Calculated properties

We ran DD-r2SCAN on N on O's site in rutile GeO2 (space group P42/mnm) (net spin 1 μB at charge +2 and 0 μB at charge +1, in a metastable form at charge +2) (remark: one charge is never the lowest (negative U); from an extrapolated curve; such barriers missed their lab check, and real ones can be far lower) and found that its Marcus barrier for electron capture in charge state +2 is 0.33 eV, its classical h⁺ capture barrier (CCD curve crossing, q_initial = +1) is 0.07 eV and its ΔEb for h⁺ capture (Marcus), initial charge state +1 is 0.08 eV. When monoclinic (P21/c) HfO2 with Sc on 6.25% of the cation sites and H on 3.12% of the anion sites (stress-free, one quasi-random Hf30Sc2O62H2 cell) is calculated with DFT (r2SCAN) (remark: not checked against measurements), the shortest edge length of the pseudo-cubic unit cell is 5.117 Å, the median of the three pseudocubic lattice parameters is 5.168 Å and the longest edge of the pseudocubic cell is 5.292 Å. When the Bi_Hf defect in hafnon (hafnium orthosilicate) (charge 0, spin 1/2, about D2d symmetry, nucleus: Hf with 8 O at 2.09 to 2.26 Å, 6.6 Å from the atom with the most spin, mean of 4 alike) is calculated with DD-PBE0 on HSE06 geometries (remark: the isotropic part lacks core polarization), the ¹⁷⁷Hf isotropic hyperfine parameter a_iso is 3.39 MHz and the axial part (A∥ − A_iso)/2 of the ¹⁷⁷Hf hyperfine tensor is 0.32 MHz. When the band of the bend of OH bonded to Ta (mixed with the motion of the slab's own bonds; the 2nd highest in wavenumber of 3 such; 3 modes per cell) at the reacting site before the step Ta-O-H* + HfCl4 → Ta-O-HfCl3* + HCl (earlier: TaCl5 binds at O-H and loses Cl as HCl, then H2O replaces the grafted group's Cl with OH, releasing HCl (four times)) on α-cristobalite SiO2(101) with 4.9 single silanols per nm² (1.6 nm² cell) is calculated with rev-vdW-DF2 (remark: not checked against measurements; less sure, as it couples to atoms that were held), the IR band intensity per simulation cell (electric field along the surface normal) is 49 km/mol. We ran LAK on r2SCAN geometries on an O atom (bonded to 4 Ga; to 3 Ga without the defect; 3.26 Å from the defect) at interstitial H (charge -1; as a hydroxyl; nearest metals Ga at 2.5 Å, Ga at 2.5 Å, Ga at 2.8 Å, Ga at 2.9 Å and Ga at 3.1 Å) in amorphous-phase Ga2O3 (remark: such values missed their lab check; a learned potential made the glass; metals trap two of the electrons) and found that its ¹⁷O quadrupolar coupling constant C_Q is 3.76 MHz. We ran LAK on r2SCAN geometries on an O atom (bonded to 3 In; to 4 In without the defect; 2.52 Å from the defect) at an O vacancy holding two H (charge 0; as two H on metals; the missing O was bonded to 3 In and 1 Ga; nearest metals Ga at 1.9 Å, In at 2.3 Å, In at 2.4 Å, In at 2.8 Å and Zn at 3.3 Å) in amorphous InGaZnO4 with a low mass density of 5.53 g cm⁻³ (remark: such values missed their lab check; a learned potential made the glass; includes a lasting rearrangement of the glass) and found that its ¹⁷O quadrupolar coupling constant C_Q is -3.88 MHz. When complex of W_Mo and a nearby H adatom in unsupported monolayer 2H-MoTe2 is calculated with hybrid DFT (HSE06) (remark: the same atoms are lower as another defect; such sites, shapes and spins missed their lab check), the μ_spin, net, at charge -1 is 0.0 μB, the d_min(W–Te) in charge state -1 is 2.71 Å, the W Bader charge, charge state -1 is 0.72 e, the d_min(H–Te) in charge state -1 is 1.86 Å, the height of hydrogen above the surface atomic plane of the 2D layer (charge state -1) is 1.18 Å and the H Bader charge, charge state -1 is -0.32 e. We ran hybrid DFT (HSE06) on the Mn_Ga–Be_i pair in wurtzite gallium(III) nitride (space group P63mc) (in its lowest form at each charge) (remark: the pair may not be bound; not checked against measurements) and found that its relaxation volume ΔV_rel of the +3 charge state, Fermi energy at the valence band edge is 8.4 Å3, its relaxation volume (charge state +3, electron reservoir at the CBM) is 26.7 Å3, its slope of defect formation energy vs. (001) biaxial tensile strain, charge state +3, Fermi level at VBM is -208 meV/%, its dE_f/dε for uniaxial stress ∥ [100] (ε > 0 in tension, q = +3, EF = E_VBM, min. over orientations) is -90 meV/% and its max. dE_f/dε over orientations (uniaxial stress ∥ [100], tensile ε > 0, q = +3, EF = E_VBM) is -32 meV/%. When the ligand transfer F* + GeCl4 → Cl* + GeFCl3, which hands Cl to the added Al atom (originally bonded to 5 F) on α-AlF3(01-12) with one added AlF3 unit (1.92 nm² cell) is calculated with ωB97M-V//r2SCAN+rVV10 (remark: not checked against measurements; the product has a lower form), the energy of the separated products relative to the separated reactants is 0.76 eV and the product desorption energy is 0.54 eV. When substitutionally Br-doped HfS2 (P-3m1, 1.04% of S sites, 3.1×10²⁰ cm⁻³) (bulk layered crystal, periodic array of neutral dopants, at the undoped r2SCAN+rVV10 lattice, no spin-orbit coupling) is calculated with TASK on r2SCAN+rVV10 geometries (remark: the same calculation in HSE06 missed its lab check), the calculated carrier-induced bandgap shift at matched electron density (undoped host, uniform neutralising background) is 0.001 eV, the optical effective mass m*_opt of the dopant-free host with as many extra electrons and a uniform neutralizing background is 0.679 m0 and the bare plasma frequency ωp of the dopant-free host with equally many electrons in jellium is 0.794 eV. When the W_Hf–V_O pair in baddeleyite-type hafnia (on the O site with 3 Hf neighbours at a mean 2.08 Å, net spin 2 μB at charge 0 and 3 μB at charge -1, in a metastable form at charge 0) is calculated with DFT (r2SCAN) (remark: the host also self-traps holes; such energies were too low in their lab check), the vertical emission energy for radiative capture of a hole by the defect in charge state -1 is 2.59 eV and the E_abs for hole photoemission to the valence band from q = 0 (vertical) is 4.46 eV. When an O atom (bonded to 2 In and 2 Zn at 1.92 to 2.21 Å) in amorphous In-Zn oxide (In:Zn = 2:1) (defect-free, quenched sample 3) is calculated with r2SCAN with semicore states (remark: such values missed their lab check; a learned potential made the glass), the ¹⁷O quadrupolar coupling constant C_Q is 1.60 MHz. We ran DFT (r2SCAN) on a Ga atom (neighbours O at 1.94, 1.94, 2.00 and 2.09 Å; nearest metal Zn at 2.90 Å; 1.97 Å from the defect) with the most spin in its sphere at an O vacancy with two H 2.4 and 2.7 Å away (charge +1; as H2; the missing O was bonded to 1 In, 1 Ga and 1 Zn; the metals nearest to the vacant site are Ga at 2.0 Å, Zn at 2.0 Å, In at 2.9 Å, Ga at 3.1 Å and Ga at 3.2 Å) in non-crystalline In–Ga–Zn oxide with [In]:[Ga]:[Zn] = 1:2:1 (remark: not checked against measurements; a learned potential made the glass; this method's Ga and In couplings were 30 to 70% too small in two measured radicals; the isotropic part lacks core polarization; this form is never the stable one in HSE06) and found that its ⁶⁹Ga Fermi-contact hyperfine constant is 2036 MHz, its principal hyperfine parameter Aii(⁶⁹Ga), smallest by absolute value is 1967 MHz, its principal ⁶⁹Ga hyperfine coupling constant of intermediate magnitude is 1968 MHz and its gallium-69 principal hyperfine parameter A of largest magnitude is 2175 MHz. We ran ωB97X-D3(BJ) on the transition state of the gas-phase protolysis Ti(N(CH3)2)2Cl2 + N2H4 → Ti(N(CH3)2)(NH2NH)Cl2 + HN(CH3)2 (singlet path) and found that its r_Ti–N (breaking bond) is 2.12 Å, its Ti–N Mayer BO (bond being broken) is 0.62, its r_H–N (breaking bond) is 1.20 Å, its H–N Mayer BO (bond being broken) is 0.57, its length of the forming Ti–N bond is 2.14 Å and its Mayer bond order of the forming Ti-N bond is 0.86. We ran DFT (LDA) on tetragonal P42/nmc Hf0.25Zr0.75O2 with Ga substituting 6.25% of the cation sites and charge-compensating vacancies on 1.56% of the O sites (stress-free, one quasi-random Zr23Hf7Ga2O63 cell) (remark: the same calculation in r2SCAN+rVV10 missed its lab check) and found that its mean static dielectric constant at fixed strain is 38.1, its smallest principal component of the clamped static dielectric tensor is 20.7, its intermediate principal value of the clamped static dielectric tensor is 44.5 and its highest principal static k value at fixed strain is 49.2. When polar orthorhombic (Pca21) ZrO2 with Mg on 6.25% of the cation sites and Ta on 12.5% of the cation sites (stress-free, one quasi-random Zr26Ta4Mg2O64 cell, uniform polarization reversal with oxygen crossing the cation planes, through Pbcm) is calculated with r2SCAN+rVV10 (remark: this method missed its lab check; real films switch at far lower fields), the forward-switching intrinsic Ec, from the steepest gradient of the energy–polarization path is 14.3 MV/cm and the intrinsic coercive field from the maximum slope of the switching path, backward is 15.7 MV/cm.